Calculated properties

hydroxylated α-cristobalite SiO2(101) (single silanols, 4.9 OH/nm²), O atom (in ClMoO2; bonded to Mo; accepting an H bond from O; one of 2 alike) of the adsorbed product of the step O-SiMe3* + MoO2Cl2 → O-MoO2Cl* + SiMe3Cl (earlier: SiMe3(NMe2) binds at O-H and loses NMe2 as HNMe2), adsorbed at an areal density of 0.61/nm²
functional: r2SCAN on r2SCAN+rVV10 geometries
remark: the product may have lower forms
atoms-in-molecules (AIM) charge on O in the ground state: -0.83 e
O Bader charge (core-hole state, incl. hole charge): -0.53 e
Bader electrons gained by the adsorbate upon core-hole creation (overestimates the charge transfer): 0.26
initial-state ΔBE(O 1s) range across like atoms (max − min): 0.14 eV

bare m-HfO2(001) surface, O atom (in ClMoO2; bonded to Mo) of reacted MoO2Cl2 (split into ClMoO2 (on Hf and O) and Cl (on Hf)), adsorbed at an areal density of 0.95/nm²
functional: r2SCAN on r2SCAN+rVV10 geometries
remark: the surface is metastable, as it has a lower form; other products may be lower
atoms-in-molecules (AIM) charge on O in the ground state: -0.72 e
O Bader charge (core-hole state, incl. hole charge): -0.46 e
Bader electrons gained by the adsorbate upon core-hole creation (overestimates the charge transfer): 0.46

sapphire (Al2O3), (N_{O} + H_{i}) complex, charge state 0
functional: DFT-r2SCAN
mean QTAIM charge q(O) of 2 atoms 2.6 Å from the centre of the defect: -1.67 e
mean QTAIM charge q(O) of 2 atoms 2.9 Å from the centre of the defect: -1.68 e
mean QTAIM charge q(Al) of 2 atoms 2.9 Å from the centre of the defect: 2.51 e
Bader atomic charge at a single O site (distance to defect centre: 3.8 Å): -1.67 e